Ba₂CaMgN₈ (C2, monoclinic) | DFT-HSE06 (remark: doubtful: the cell and its end members may not have kept one structure) | ΔH_mix relative to BaCaN₄ (C2) and BaMgN₄ (C2): 26.14 meV/atom